formula; symmetry; case; theory; surface energy σ [J m-2]
Bi14WO24; P1; (110) surface; r2SCAN; 0.25